Calculated properties

h-BN [P63/mmc], Si on B's site, at the measured lattice, charge 0, spin 1/2, about C3v symmetry, nucleus: B with 3 N at 1.44 to 1.45 Å, 4.4 Å from the atom with the most spin, mean of 3 alike; r2SCAN on HSE06 geometries (remark: in a test radical the isotropic part was over 25% off the all-electron value); isotropic ¹¹B hyperfine coupling a: 0.23 MHz; axial ¹¹B hyperfine coupling b (A∥ = a + 2b): 0.22 MHz